{"formula": "hydroxylated monoclinic HfO2(001), with 7.6 bridging OH per nm²", "case": "reaction O-H* + GaMe3 → O-GaMe2* + CH4 (first ligand exchange), simulation cell of area 1.06 nm²", "xc": "r²SCAN+rVV10", "remark": "this method missed its lab check on barriers", "activation barrier (from the adsorbed state) [eV]": 0.61, "transition-state energy (relative to the separated reactants) [eV]": -0.60, "reverse barrier (from the adsorbed products) [eV]": 0.85, "overall barrier (largest rise from any state to a later one, desorption included) [eV]": 0.61}
{"formula": "a-Si₃N₄ with 4.3 F/nm² and 4.3 NH/nm²", "case": "reaction F* + MoCl5 → Cl* + MoFCl4, supercell area of 1.16 nm²", "xc": "HSE06-D3(BJ)//r²SCAN+rVV10", "remark": "r2SCAN+rVV10 missed its lab check on barriers; a lower path may exist; its edge-sharing tetrahedra may be unusually reactive; one patch of a glass that a learned potential made; the slab has a lower form", "activation barrier (from the adsorbed state) [eV]": 1.58, "transition-state energy (relative to the separated reactants) [eV]": 0.42}
{"formula": "α-cristobalite SiO2(101) with 4.9 single silanols per nm²", "case": "etch step (*CH2)(*O)2SiF + HF(g) + H2O(g) → (*O)2SiF2 + *CH3 + H2O(g) (HF breaking the Si-C back bond, with H2O as the proton's relay; CH2 in place of one of the site's O neighbours), 1.63 nm² cell", "xc": "HSE06-D3(BJ)//r²SCAN+rVV10", "remark": "r2SCAN+rVV10 missed its lab check on barriers", "activation barrier (from the adsorbed state) [eV]": 2.35, "transition-state energy (relative to the separated reactants) [eV]": 1.10, "reverse barrier (from the adsorbed products) [eV]": 1.99}
{"formula": "Ru(0001) + (2×2)-O_hcp at θ = 1/4", "case": "reaction Ru(EtCp)2 → Ru(EtCp)* + EtCp* (Ru(EtCp)2 = bis(ethylcyclopentadienyl)ruthenium), supercell area of 1.01 nm²", "xc": "optB88-vdW//r²SCAN+rVV10", "remark": "r2SCAN+rVV10 missed its lab check on barriers; a structure isn't fully relaxed; crowded by its periodic images; the saddle may be that of another motion", "activation barrier (from the adsorbed state) [eV]": 1.81}
{"formula": "Si0.5Ge0.5(100)-(2×1), with one H on each dimer atom", "case": "etch step (*Ge)2(*GeH)Si(OH) + H2O(g) + H2O(g) → (*Ge)(*GeH)Si(OH)2 + *GeH + H2O(g) (H2O breaking the Si-Ge back bond, with a second H2O as the proton's relay), at the Si that starts bonded to O at 1.66, Ge at 2.39, Ge at 2.39 and Ge at 2.46 Å, whose 2.39 Å bond breaks, 1.22 nm² cell", "xc": "RPBE//r²SCAN+rVV10", "remark": "r2SCAN+rVV10 missed its lab check on barriers; one random arrangement of the alloy", "activation barrier (from the adsorbed state) [eV]": 1.69, "transition-state energy (relative to the separated reactants) [eV]": 1.39, "reverse barrier (from the adsorbed products) [eV]": 1.19}
{"formula": "H-terminated Si(001)-(2×1) with a subsurface P neighbour (one atom, just below the reaction site)", "case": "reaction SiH4(g) + H* → SiH3* + H2(g) (exchange with a surface group; the molecule's Si atom gives one of its own H atoms to the leaving group, and takes the surface's) at a surface Si atom, surface supercell of 2.36 nm²", "xc": "rev-vdW-DF2//r²SCAN+rVV10", "remark": "not checked against measurements", "activation barrier (from the adsorbed state) [eV]": 2.31, "transition-state energy (relative to the separated reactants) [eV]": 2.11, "reverse barrier (from the adsorbed products) [eV]": 2.34, "overall barrier (largest rise from any state to a later one, desorption included) [eV]": 2.31}
{"formula": "Cl-covered Si(001)-2×1, with one C atom just under the site", "case": "reaction H2(g) + Cl* → H* + HCl(g) (exchange with a surface group; the two bonds swap partners) at a surface Si atom, 2.36 nm² cell", "xc": "ωB97M-V//r²SCAN+rVV10", "remark": "not checked against measurements", "activation barrier (from the adsorbed state) [eV]": 2.04, "transition-state energy (relative to the separated reactants) [eV]": 2.00, "reverse barrier (from the adsorbed products) [eV]": 1.45}
{"formula": "clean InN(0001) with N adatoms", "case": "reaction 2 N (adatoms) → N2(g) (desorption of a group V dimer) at two adatoms in neighbouring hollows (bare N and bare N), not counting the cost of moving one adatom there from the 2×2 pattern, 1.30 nm² cell", "xc": "HSE06-D3(BJ)//r²SCAN+rVV10", "remark": "not checked against measurements; a spin crossing wasn't calculated; its electronic state is in doubt", "activation barrier [eV]": 2.12, "reverse barrier (from the adsorbed products) [eV]": 5.13}
{"formula": "Si(100)-(2×1), with one H on each dimer atom", "case": "reaction Hf(MeCp)2Me2 → Hf(MeCp)2Me* + Me* (opening one of the surface's Si-Si bonds; Hf(MeCp)2Me2 = dimethylbis(methylcyclopentadienyl)hafnium), 1.18 nm² cell", "xc": "optB88-vdW//r²SCAN+rVV10", "remark": "r2SCAN+rVV10 missed its lab check on barriers; a lower path may exist; a structure isn't fully relaxed; crowded by its periodic images", "activation barrier (from the adsorbed state) [eV]": 1.77, "transition-state energy (relative to the separated reactants) [eV]": 0.97}
{"formula": "bare W(110) surface", "case": "reaction SiH3(NSi2H6) → SiH2(NSi2H6)* + H*, supercell area of 1.13 nm²", "xc": "RPBE//r²SCAN+rVV10", "remark": "r2SCAN+rVV10 missed its lab check on barriers", "activation barrier (from the adsorbed state) [eV]": 0.00, "transition-state energy (relative to the separated reactants) [eV]": -4.45}
{"formula": "hydroxylated anatase TiO₂(001) (4.7 terminal OH nm⁻²)", "case": "reaction O-H* + HfCl4 → O-HfCl3* + HCl (first ligand exchange), surface supercell of 1.28 nm²", "xc": "ωB97M-V//r²SCAN+rVV10", "remark": "r2SCAN+rVV10 missed its lab check on barriers; a lower path may exist", "activation barrier (from the adsorbed state) [eV]": 0.89, "transition-state energy (relative to the separated reactants) [eV]": -0.60, "reverse barrier (from the adsorbed products) [eV]": 0.57, "overall barrier (largest rise from any state to a later one, desorption included) [eV]": 0.89}
{"formula": "OH-terminated α-Al₂O₃(0001) with a bridging-OH coverage of 15.3 per nm²", "case": "reaction O-AlMe2* + O3 → O-AlMe(OOOMe)* (oxidant's insertion; following O-H* + AlMe3 → O-AlMe2* + CH4; the grafted Al is bonded to one O and one OH of the surface), surface supercell of 1.37 nm²", "xc": "ωB97M-V//r²SCAN+rVV10", "remark": "not checked against measurements; a barrierless path may exist; a lower path may exist; a spin crossing wasn't calculated; its electronic state is in doubt; one determinant describes ozone poorly; the surface has already gained unpaired spins", "activation barrier (from the adsorbed state) [eV]": 0.37, "overall barrier (largest rise from any state to a later one) [eV]": 0.37}